Simulation summary

| Crystal | Symmetry | Case | Theory | Remark | Magnetic moment per atom [μB/atom] |
|---|---|---|---|---|---|
| Mn3Sn | P63/mmc | +1.6% biaxial strain in the (0001) plane | DFT-PBE | - | 1.26 |
| monoclinic CuCrO₂ (copper(I) chromite) | No. 12 | at 5 GPa | mBJ | - | 0.00 |
| cubic CdCoO₃ | No. 221 | - | PW91 | doubtful | 0.49 |
| tetragonal HfVO₄ | No. 113 | (001)-plane biaxial strain: -2% | DFT-PBEsol | - | 0.17 |